Computed values

We ran HSE06 on an O-vacancy defect with H and F added, near the a-SiO2/a-InGaZnO4 heterointerface (5.6 Å into the amorphous SiO2 from interface 1) (remark: one site in one model; not checked against measurements) and found that its reaction energy of passivation referenced to H2 and F2 molecules (exothermic < 0), Fermi level at amorphous InGaZnO4 mid-gap is -4.88 eV and its passivation reaction energy (negative if exothermic) from HF (Fermi level at mid-gap of amorphous InGaZnO4) is -1.98 eV.